Calculated properties

## monoclinic HfO2 in P21/c, +1% biaxial strain in the (010) plane
r²SCAN results
strain energy Es: 1.859 meV atom⁻¹
mean biaxial stress (tension positive): 2.913 GPa

## InGaSTe in P-3m1, no. 164, under biaxial strain of -1% in the (0001) plane
rVV10 results
strain energy Es: 1.273 meV atom⁻¹
mean biaxial stress (tension positive): -0.695 GPa

## MoPt2-type VPt2 in Immm, +2% biaxial strain in the (001) plane, other dimensions held
PET-MAD-S 1.6 (machine-learned potential) results
strain energy Es: 17.70 meV atom⁻¹
mean biaxial stress (tension positive): 9.388 GPa

## CsCl-type VRu, under biaxial strain of +1% in the (110) plane
PET-OMat-S (machine-learned potential) results
strain energy Es: 2.567 meV atom⁻¹
mean biaxial stress (tension positive): 3.011 GPa

## delafossite ScCuO2 in R-3m, no. 166, -2.4% axial strain along [1-100] at fixed cross-section
r2SCAN+D3(BJ)-ATM results
strain energy Es: 5.328 meV atom⁻¹
uniaxial stress (tension positive): -5.725 GPa

## rock-salt MgSe, -3% strain applied along the [111] axis
LDA results
strain energy Es: 6.152 meV atom⁻¹
uniaxial stress (tension positive): -3.231 GPa

## Ruddlesden-Popper Ba2SnO4 in I4/mmm, no. 139, +4.5% axial strain along [100] at fixed cross-section
MS1 results
strain energy Es: 15.44 meV atom⁻¹
uniaxial stress (tension positive): 6.769 GPa

## LiLa2CuO2S2 in P-4m2, -0.8% biaxial strain in the (100) plane
PBEsol+D3 results
strain energy Es: 1.157 meV atom⁻¹
mean biaxial stress (tension positive): -1.449 GPa